Computed values

Crystal, Space group, Theory, Lowest optical-branch frequency at the BZ center (negative for an imaginary mode) [cm^-1]
RbCs2P, Fm-3m, MACE-MPA-0+D3(BJ) (machine-learned potential), 72.91